First-principles data

Task: estimate the r2SCAN+rVV10 result for a missing sulfur atom with 2 added fluorine atoms near the monolayer-MoS2/amorphous-HfO2 interface (1.5 Å into the monolayer MoS2 from interface 1) (remark: one site in one model; not checked against measurements).
Answer: binding energy against dissociation into 2 free F atoms (positive = bound), with charge 0 conserved 9.13 eV, binding energy against dissociation into 2 free F atoms (positive = bound), with charge -2 conserved 9.10 eV, binding energy (positive if bound) relative to 2 free F atoms (Fermi level at the VBM of monolayer MoS2) 9.13 eV and binding energy (positive if bound) relative to 2 free F atoms (Fermi level at mid-gap of monolayer MoS2) 9.13 eV

Task: estimate the HSE06+D3(BJ) result for an O vacancy with added 2 F near the interface of amorphous Al2O3 on SnO(001) (2.7 Å into the SnO from interface 1) (remark: one site in one model; includes a wider rearrangement of the stack; a lower state of another sort isn't counted; its depth differs with its charge; not checked against measurements).
Answer: E_b(2 F), free-atom reference, positive if bound, E_F at E_V(SnO) 8.24 eV, binding energy relative to 2 free F atoms (positive if bound), Fermi level at mid-gap of SnO 8.49 eV and energy released on binding 2 free F atoms, E_F = E_CBM of SnO 8.73 eV